Simulation summary

formula & symmetry & case & theory & remark & result \\
\hline
Hg₃₂Be₇TcSe₄₀ & P4̄, #81 & - & r2SCAN+rVV10 & - & mass per unit volume 7.69 g/cm³; energy relative to the most stable decomposition products 65 meV/atom; cohesive energy 2.39 eV/atom; density of states at the Fermi level 0.02 per eV per atom \\
ordered Mg₁.₅Cd₀.₅RhCuSb₂ & Pm, #6 & (101)-oriented surface & RPBE & - & hydrogen adsorption energy calculated with the RPBE functional -0.37 eV \\
Cd7Zn24AlPTe31 & Cm & - & HSEsol & - & volume per atom 28.9 Å³ per atom \\
K₂PbSnBr₂Cl₄ & P1, #1 & sulfur atom occupying a chlorine lattice site & the study of a defect (r2SCAN+rVV10, against HSE06's band edges, with one trapped carrier's self-interaction removed) & - & energy of formation of the defect with the Fermi energy at the gap centre, in the growth limit that favours it 0.18 eV \\
LiAl₃ & I4/mmm, #139 & (001)-oriented surface & DFT-r2SCAN & - & surface formation energy 0.89 J/m² \\
calcium thioaluminate & P3̄m1, #164 & - & r2SCAN+rVV10 & - & formation energy per atom -1.53 eV/atom \\
ordered Ga₀.₁₂₅Al₀.₈₇₅Sb & P3m1, #156 & - & DFT-r2SCAN & - & net spin moment 0.00 μB/atom \\
Ta₂PtAl₃ & P6₃/mmc, #194 & - & DFT-r2SCAN & - & formation energy per atom -0.70 eV/atom \\
Sc₂TaC₂ & P3̄m1, #164 & - & DFT-r2SCAN & - & formation energy per atom -0.77 eV/atom \\
Ba₃HfSn₂O₉ & P4/mmm, #123 & (201)-oriented surface & DFT-r2SCAN & may be polar & surface formation energy 1.41 J/m² \\
Fe₄CoSb₂Te₂ & Cm, #8 & - & DFT-r2SCAN & 80% if the elements aren't told apart & largest {hkl} Wulff area fraction 41 % \\
W9C4 & R32 & (12-32) surface & DFT-r2SCAN & - & surface formation energy 3.18 J/m² \\
NbAsO₄ & Pnma, #62 & element: O & r2SCAN, initial state alone & - & site-averaged O 1s BE (initial-state approximation) 527.77 eV; maximum O 1s BE difference between sites (initial-state estimate) 0.39 eV \\
Co4SiP3 & Pm & - & DFT-r2SCAN & the magnetic order is undecided & site magnetic moment (max.) 0.12 μ_B; Js 0.05 T; absolute value of the spin polarization at EF 37 %; energy gain of the FM state over the most stable alternative spin configuration 1 meV per magnetic atom \\
V₃AgZn₂ & Cmme, #67 & (001)-oriented surface & DFT-r2SCAN & - & workfunction 4.46 eV \\
Co5Rh16Ge7 & P4/mmm & - & DFT-r2SCAN & - & formation energy per atom -0.30 eV/atom \\